Formula; Case; Method; Remark; Adsorption energy (negative if bound) [eV]
bis(1-dimethylamino-2-propoxo)copper adsorbed on α-cristobalite SiO2(101) with 4.9 single silanols per nm²; coverage 0.61 per nm², intact; ωB97M-V//r2SCAN+rVV10; the same calculation in r2SCAN+rVV10 missed its lab check; -1.91